Simulation summary

TiGe3O8 (No. 71), in the TiSi3O8 lattice by DFT (LDA) => calculated E_gap 1.72 eV
NbMoCN (P3m1), +3% uniaxial strain along [1-100], other dimensions held by DFT-PBEsol => calculated E_gap 0.00 eV
Al4Ni3Co (No. 123), P = 3 GPa by DFT (LDA) => calculated E_gap 0.00 eV
ZnK4P2 (No. 166), (0001) plane strained biaxially by +0.5% by DFT-PBE => calculated E_gap 1.00 eV
VNb3TaN5 (No. 8), (001) plane strained biaxially by -1.2% by DFT-PBEsol => calculated E_gap 0.00 eV
CuCr3N (No. 115), in the Cr3AgN lattice by HSE03 => calculated E_gap 0.00 eV
AlInPAs (No. 25) by GW (G₀W₀@PBE) => calculated E_gap 1.70 eV
C15 V2Zr, (001) biaxial strain, ε_∥ = -3.6%, ε_⊥ = 0 by DFT-PBEsol => calculated E_gap 0.00 eV; vs expt.: unstrained V2Zr (Fd-3m): band gap = 0 eV (a metal, no gap)